crystal & case & method & result \\
\hline
bulk crystalline aluminum acetylacetonate [Al(acac)3] & molecular solid, space group: P21/c, formula units per primitive cell: 4 & rev-vdW-DF2 & mean distance between bonded aluminum and oxygen atoms 1.897 angstrom; shortest intermolecular oxygen–hydrogen contact distance 2.33 angstrom; nearest H–H distance between neighbouring molecules 2.15 angstrom; nearest C–C distance between neighbouring molecules 3.35 angstrom; shortest intermolecular aluminum–carbon contact distance 4.32 angstrom \\
solid Al(CH2tBu)2(acac) (CH2tBu has SMILES CC(C)(C)[CH2-]) & molecular solid, space group: P$\bar{1}$, formula units per primitive cell: 2, packing: hypothetical, from the In analog & rev-vdW-DF2 & mean distance between bonded aluminum and oxygen atoms 1.855 angstrom; mean distance between bonded aluminum and carbon atoms 1.989 angstrom; shortest intermolecular carbon–hydrogen contact distance 2.65 angstrom; nearest H–H distance between neighbouring molecules 2.19 angstrom; shortest intermolecular oxygen–hydrogen contact distance 2.74 angstrom; shortest intermolecular aluminum–oxygen contact distance 3.60 angstrom \\